According to r2SCAN, Ti8Ru3Cu5 [P4mm, #99] has a ρ_calc of 7.251 g cm⁻³, an average nearest-neighbour interatomic distance of 2.577 Å, a cell parameter a of 4.421 Å, a unit-cell parameter c of 11.76 Å and an average distance from the Ru site to its 14 nearest neighbors of 2.807 Å.